When As substituting for Se (site 2 of 3) in NiV2Se6 (space group C2/m) (1 in 18) is calculated with r2SCAN+D3(BJ), the density of states within about 0.4 eV of the Fermi level is 0.369 states/eV per atom. We ran BEEF-vdW on NbVCu<sub>4</sub> (space group #12) and found that its density of states within about 0.4 eV of the Fermi level is 0.789 states/eV per atom and its energy of mixing from NbCu2 and VCu2 in the Immm structure is 3.736 meV/atom. When HfV8Mo2W (space group P3m1) is calculated with GGA-PBEsol, the density of states within about 0.4 eV of the Fermi level is 0.784 states/eV per atom and the energy of mixing from HfV8W3 and HfV8Mo3 in the P3m1 structure is -0.983 meV/atom. When cadmium replacing gallium (CdGa) in MgPd<sub>2</sub>Ga (space group #123) (1 in 8) is calculated with HSE, the density of states within about 0.4 eV of the Fermi level is 0.307 states/eV per atom. We ran MGGAC on Pu2SbP (space group P4/mmm) and found that its density of states within about 0.4 eV of the Fermi level is 1.583 states/eV per atom, its spin polarisation near the Fermi level is 96.55 % and its largest spin moment on one atom is 4.993 μB. When Ni<sub>6</sub>In<sub>2</sub>SnSb (space group #3) is calculated with rev-vdW-DF2, the density of states within about 0.4 eV of the Fermi level is 0.614 states/eV per atom. When HfNbPt<sub>2</sub>Ge<sub>2</sub> (space group #31) is calculated with AM05, the density of states within about 0.4 eV of the Fermi level is 0.481 states/eV per atom. When a neutral In-on-W antisite in WInO4 (space group Cmmm) (24-atom cell) is calculated with r2SCAN+SOC (remark: doubtful: the average over energy may be far from the value at the Fermi level itself, and can even change the other way), the density of states within about 0.4 eV of the Fermi level is 0.184 states/eV per atom. We ran BEEF-vdW on NaCa<sub>3</sub>Ta<sub>4</sub>N<sub>8</sub> (space group #166) and found that its density of states within about 0.4 eV of the Fermi level is 0.303 states/eV per atom. We ran vdW-DF3-opt2 on WC-type ZrTe and found that its density of states within about 0.4 eV of the Fermi level is 0.288 states/eV per atom. We ran r²SCAN on sodium replacing copper (NaCu) in L12 AuCu<sub>3</sub> (1 in 24) and found that its density of states within about 0.4 eV of the Fermi level is 0.282 states/eV per atom. We ran optB88-vdW on PtGe<sub>2</sub> (space group #2) and found that its density of states within about 0.4 eV of the Fermi level is 0.421 states/eV per atom.